Computed values

With r²SCAN+rVV10, we obtain for a surface Co atom (bonded to 9 Co, and to B and Cl of the adsorbate; 0.1 Å above the adsorbate-free surface's top heavy atom; one of 3 alike) beside the adsorbed product of the step BCl3 → BCl2* + Cl* on bare Co(0001) (coverage 1.19 per nm²) (remark: the product may have lower forms) a shortest bond length Co-Co of 2.44 Å, a longest bond length Co-Co of 2.52 Å, a bond length Co-B (to the adsorbate) of 2.07 Å and a bond length Co-Cl (to the adsorbate) of 2.55 Å.